The F<sub>O</sub>–Nb<sub>Zr</sub> center in monoclinic ZrO<sub>2</sub> [P2<sub>1</sub>/c] (charge +1, spin 1/2, on the O site with 3 Zr at a mean 2.09 Å, about C1 symmetry, nucleus: Zr with 7 O at 2.05 to 2.26 Å, 3.4 Å from the atom with the most spin) was studied in r2SCAN on HSE06 geometries (remark: not checked against measurements), where its quadrupole interaction constant eQV_zz/h for zirconium-91 equals -26.2 MHz.
the MoH<sub>3</sub>Cl + SiH<sub>4</sub> → MoH<sub>4</sub> + SiH<sub>3</sub>Cl ligand-exchange transition state in the gas phase (on the triplet potential energy surface) was studied in ωB97X-D3(BJ), where its length of the forming Si–Cl bond equals 2.43 Å and its Mayer bond order of the incipient Si···Cl bond equals 0.57.
One impact of a neutral 15 eV Ar atom on silicon (100) (clean p(2×2) buckled-dimer starting surface, added chlorine coverage 10.2 nm⁻²) (0° incidence (along the normal), aimed 0.1 Å from the top Si atom, passing an Cl 1.0 Å above the top at 1.85 Å and an Si at the top at 0.10 Å, slab temperature 0 K, at the time the force on the projectile peaks) was studied in r2SCAN+rVV10 on r2SCAN geometries (remark: not checked against measurements; one trajectory, not a mean), where its potential energy relative to the slab at rest and the projectile at infinity equals 9.18 eV.
Within TASK, a Si dangling bond with three C neighbors and an added O atom near the polar 4H-SiC/SiO<sub>2</sub> interface in model 3 (0.7 Å from the SiO<sub>2</sub>/4H-SiC(0001) Si-face interface (interface 1), on the 4H-SiC side) (remark: one site in one model; a lower structure may be missing; the same calculation in HSE06 missed its lab check) is found to have a thermodynamic transition level ε(0/-1) relative to the 4H-SiC valence band maximum of 0.23 eV.
Ga on W's site in amorphous W2C (mean over sites) was studied in PBEsol on r2SCAN geometries (remark: not checked against measurements; a learned potential made the glass), where its energy of substitution with Ga and W chemical potentials taken from the bulk elements equals 0.71 eV.
C on Si's site next to Zr on Si's site in alpha-quartz SiO2 [P3221] (charge +1, spin 1/2, about C1 symmetry, nucleus: Zr with 4 O at 1.90 to 2.07 Å, part of the defect, 2.98 Å from the atom with the most spin) was studied in PBEsol on HSE06 geometries (remark: the isotropic part lacks core polarization), where its ⁹¹Zr dipolar hyperfine term T (A∥ = a<sub>iso</sub> + 2T) equals -0.06 MHz.
Within binary-encounter-Bethe (BEB) theory on G0W0 levels//ωB97X-D3(BJ), gaseous GaH(OMe) (name: hydrido(methoxo)gallium) (remark: not checked against measurements) is found to have an electron impact energy at maximum σ<sub>ion</sub> of 78 eV.
Within optB86b-vdW on r2SCAN geometries, neutral Vac<sub>Os</sub> in Os-Al compound OsAl [Pm-3m] (chemical potentials bounded by the elemental phases or spontaneous vacancy formation, competing compounds not considered) (remark: not checked against measurements) is found to have a defect formation energy (Os-rich) of 1.36 eV and a defect formation energy (Al-rich) of 0.63 eV.
scandium-doped wurtzite Zn<sub>0.67</sub>Mg<sub>0.33</sub>O (4.17% of the cation sites) with 2.08% compensating cation vacancies (zero stress, one Zn<sub>29</sub>Mg<sub>16</sub>Sc<sub>2</sub>O<sub>48</sub> SQS supercell, coherent switching path through the planar layered-hexagonal structure) was studied in DFT (PBEsol) (remark: the same calculation in r2SCAN+rVV10 missed its lab check; real films switch at far lower fields), where its intrinsic switching field from the maximum slope of the energy path, forward equals 8.2 MV/cm and its backward intrinsic coercive field (maximum-slope estimate from the switching path) equals 6.6 MV/cm.
Within hybrid DFT (HSE06), Be on Si's site next to Ti on Si's site in 4H-SiC [P63mc] (in its lowest form at each charge) (remark: not checked against measurements) is found to have a (-1/-2) level relative to the valence band maximum of 1.08 eV, a pressure dependence of the (-1/-2) level above E<sub>V</sub>, d(E<sub>T</sub> − E<sub>V</sub>)/dP of -3 meV/GPa and a rate of change with pressure of E<sub>C</sub> − E<sub>T</sub> for the (-1/-2) level of 5 meV/GPa.
an extra Co atom in amorphous SiOₓ with x = 1.5 (Fermi level at mid-gap) was studied in PBEsol on r2SCAN geometries (remark: not checked against measurements; the glass is a bond-switching model; no lower charge was tried), where its minimum-energy charge state q equals -1 e.
The reaction 1/2 H2(g) → H(surface) on rutile SnO<sub>2</sub>(110) with 1.6 H/nm² adsorbed on the clean surface (1.29 nm² supercell) was studied in RPBE//r2SCAN+rVV10 (remark: not checked against measurements; electrons probably enter the slab's conduction band, so it's sensitive to the cell and method; sensitive to the slab's thickness), where its mean reaction energy between zero coverage and this coverage equals -1.04 eV.
One impact of a neutral 25 eV Ar atom on fluorinated monoclinic HfO2(-111), with 18.3 F per nm² (incident along the normal, on a line that passes 1.88 Å from F 1.8 Å above the top and 1.18 Å from F 1.2 Å above the top, slab at 0 K) was studied in r2SCAN molecular dynamics (remark: not checked against measurements; a longer run might end differently; one trajectory, not a mean), where its N<sub>broken</sub>, slab bonds still broken between remaining atoms after relaxing equals 1 and its bond formation count in the slab between the remaining atoms, after relaxing equals 0.00.
Within HSE06 at r2SCAN's lattice, the P<sub>N</sub>–P<sub>N</sub> center in wurtzite GaN (Cs geometry, charge q = +2) is found to have an average P–Ga bond length over 3 bonds to the defect P of 2.260 Å.
Within RPBE, an isolated Sb atom adsorbed at the B-type ledge of Rh(111) (triangular microfacet geometry) (remark: not checked against measurements) is found to have an E<sub>ads</sub> at the step foot (vs. free atom, negative = bound) of -4.565 eV.
An O atom (bonded to 3 Ga at 1.81 to 1.93 Å) in amorphous In-Ga oxide (In:Ga = 1:5) (defect-free, quenched sample 8) was studied in LAK on r2SCAN geometries (remark: such values missed their lab check; a learned potential made the glass), where its oxygen-17 quadrupolar coupling C_Q equals 5.19 MHz.
Tc on Si's site in beta-Si3N4 [P63/m] (charge +1, spin 1, about Cs symmetry, nucleus: N with 2 Si at 1.73 to 1.75 Å and 1 Tc at 1.88 Å, 1.88 Å from the atom with the most spin, mean of 2 alike) was studied in PBEsol on HSE06 geometries, where its isotropic ¹⁴N hfcc equals -0.74 MHz, its ¹⁴N anisotropic hyperfine constant b (A∥ = a + 2b) equals 2.96 MHz, its e²Qq/h (¹⁴N) equals -1.52 MHz and its Voronoi atomic spin population ρ equals 0.154 electrons.
Within harmonic transition-state theory on r2SCAN+rVV10//rev-vdW-DF2, the reaction C2H2* → 2 CH* on Al/Co-terminated CoAl(110) precovered with 4.4 AlCl per nm² (0.91 nm² cell) (remark: the same calculation in rev-vdW-DF2 missed its lab check on clean surfaces' barriers; the barrier may be too high, as the path starts above the reactants' lowest state; any barrier to entering the layer is left out; the slab's lower magnetic state isn't used) is found to have a log₁₀ of the reaction probability per gas-surface collision at 300 °C, without blocking by the layer of 0.0.
Within DFT (PBEsol), B at the Σ19 (116)[1-10] symmetric tilt grain boundary in bcc W (one solute atom per 0.62 nm²) (remark: the same calculation in r2SCAN missed its lab check) is found to have a ΔE<sub>seg</sub> for the lowest-energy segregation site, bulk W interstitial reference (negative = attractive) of -4.00 eV.
A C atom (in C5H7O2; bonded to O and 2 C; one of 2 alike) of reacted acetylacetone (enol) (split into C5H7O2 (on Zn) and H (on O)) on ZnO(10-10) (wurtzite), fluorinated, 11.9 F per square nanometre (coverage = 0.75/nm2) was studied in HSE06 ΔSCF on r2SCAN+rVV10 geometries (remark: its lab check passed, but had no case like this; the surface is metastable, as it has a lower form; other products may be lower), where its binding energy E<sub>b</sub> of the carbon 1s level with respect to the vacuum level of the surface without adsorbates (calibrated to one measured line) equals 293.44 eV.
the gas-phase protolysis Pt(MeCp)(CH3)2(NH2) + NH3 → Pt(MeCp)(CH3)(NH2)2 + CH4 was studied in ωB97M-V//ωB97X-D3(BJ) (remark: this method missed its lab check on activation energies), where its singlet TS enthalpy relative to isolated reactants (T = 298 K) equals 180.9 kJ/mol.
An O atom (bonded to 2 Ga and 2 Zn at 1.87 to 2.26 Å) in In-Ga-Zn oxide (amorphous, 1:3:2 metal atomic ratio) (quenched, defect-free, sample ID 6) was studied in r2SCAN with semicore states (remark: such values missed their lab check; a learned potential made the glass), where its oxygen-17 quadrupolar coupling C_Q equals 3.05 MHz.
Within rev-vdW-DF2//r2SCAN+rVV10, the reaction C2H5* + H* → C2H6(g) (recombinative desorption) at two top atoms that face each other across a trough (In-C2H5 and P-H) on otherwise clean (110)-oriented InP surface (1.47 nm² supercell) (remark: r2SCAN+rVV10 missed its lab check on barriers) is found to have an activation energy of 0.96 eV and a barrier for the back reaction of the adsorbed products of 1.69 eV.
Within HSE06//r2SCAN+rVV10, the reaction O(surface) + H2S(g) → S(surface) + H2O(g) on initially bare α-MoO3(010), after replacing 7.0 O per nm² by S (1.29 nm² supercell) (remark: not checked against measurements; the slab may be too thin) is found to have a mean reaction energy between zero coverage and this coverage of -0.05 eV and a mean energy change of the reaction on going from 5.4 nm⁻² to this coverage of -0.04 eV.
Within ωB97M-V/SMD//B3LYP-D4, Ge-H cleavage, GeH(SiH<sub>3</sub>)<sub>2</sub>-H cluster for SiGe, HF<sub>2</sub>⁻ with NH<sub>4</sub>⁺, aqueous (3 extra explicit H2O, [preassociated etchant] = 1 M, direct route, no adduct) (remark: this method missed its lab check; ωB97M-V's barriers for Ge and SiGe are far above those from measured etch rates) is found to have a ΔG‡ component at 25 °C from the electronic energy in vacuum of 123.0 kJ/mol, a continuum solvation contribution to the Gibbs energy of activation at 25 °C of -38.1 kJ/mol, a ZPE contribution to ΔG‡ at 25 °C of -1.7 kJ/mol, a thermal enthalpy contribution to the Gibbs free energy of activation at 25 °C of 1.9 kJ/mol and an entropic barrier −TΔS‡ at 25 °C of 47.8 kJ/mol.
An O atom (bonded to 2 In, 1 Ga and 1 Zn; 3.85 Å from the defect) at interstitial H (charge -1; as a hydroxyl; nearest metals Ga at 2.5 Å, Ga at 2.5 Å, Ga at 2.8 Å, In at 2.8 Å and In at 3.0 Å) in In-Ga-Zn oxide (amorphous, 1:2:1 metal atomic ratio) was studied in DFT (r2SCAN) (remark: not checked against measurements; a learned potential made the glass; it may ionize in a larger cell; metals trap two of the electrons, and in HSE06 such forms are almost never as stable as charge +1; includes a lasting rearrangement of the glass; without the cell's charged background, about 0.2 eV higher per unit of positive charge; with the core hole its sign may differ), where its initial-state ΔBE(O 1s) vs. the O mean in the defect-free film equals 0.17 eV and its O 1s BE shift (initial state only, same atom, defective minus pristine) equals 0.06 eV.
Within ωB97X-D3(BJ), gaseous BCl2(hfac)⁻ (doublet, anion of: dichloro(hexafluoroacetylacetonato)borane) is found to have a Hirshfeld charge on B of 0.16 e, a minimum Hirshfeld charge on a single Cl atom of -0.24 e, a most positive Hirshfeld charge on a single Cl atom of -0.23 e, a Hirshfeld charge on the hexafluoroacetylacetonato ligand of -0.69 e, an integrated spin density on the B atom (Hirshfeld partitioning) of 0.02 and a lowest Hirshfeld spin population on a single Cl atom of 0.00.
Within r2SCAN on HSE06 geometries, B on Ga's site next to interstitial H in zinc-blende GaAs [F-43m] (charge 0, spin 1/2, about C3v symmetry, nucleus: Ga with 4 As at 2.43 to 2.45 Å, 2.43 Å from the atom with the most spin, mean of 3 alike) (remark: the isotropic part lacks core polarization; in a test radical the isotropic part was over 25% off the all-electron value) is found to have an A<sub>iso</sub>(⁶⁹Ga) of -43.3 MHz and an axial hyperfine coupling constant b of ⁶⁹Ga (with A∥ = a + 2b) of 0.66 MHz.
Within rev-vdW-DF2, an ordered monolayer of the alkyne C12H5F17 (R-C≡CH → RCC* + ½ H2, R = 1H,1H,2H,2H-perfluorodecyl) on clean Pt(111) (molecules packed at 3.75 per nm², 1 to a cell) (remark: this kind of calculation missed its lab check; such tilts were far too large) is found to have a chain tilt θ<sub>t</sub> away from the perpendicular to the surface of 1 deg.
Within DFT (r2SCAN), an O atom (bonded to 3 In; to 4 In without the defect; 3.04 Å from the defect) at interstitial H (charge -1; as H on metal; nearest metals In at 1.9 Å, In at 2.1 Å, In at 2.9 Å, In at 3.3 Å and In at 3.4 Å) in amorphous form of In<sub>2</sub>O<sub>3</sub> (remark: such values missed their lab check; a learned potential made the glass; usually not the lowest form at this charge) is found to have an oxygen-17 quadrupolar coupling C_Q of -3.46 MHz and an asymmetry parameter η of the electric field gradient tensor of 0.42.
Within RPBE on rescaled r2SCAN geometries, P trapped at a vacancy of Si in ZrSi2 [Cmcm] (the lowest of the inequivalent Si sites) (remark: not checked against measurements) is found to have a log10 of the vacancy-to-host-atom ratio at which half of the phosphorus is trapped at 100 °C of -51.1, a log10 of the vacancy-to-host-atom ratio at which half of the phosphorus is trapped at 400 °C of -28.3 and a log10 of the vacancy-to-host-atom ratio at which half of the phosphorus is trapped at 800 °C of -17.7.
An ordered monolayer of the alkyne C20H38 (R-C≡CH → RCC* + ½ H2, R = octadecyl) on clean Ta(110) (molecules packed at 4.35 per nm², 1 to a cell) was studied in optB88-vdW on rev-vdW-DF2 geometries (remark: not checked against measurements; noisy by about 0.05 eV), where its substrate work function before coating equals 4.99 eV.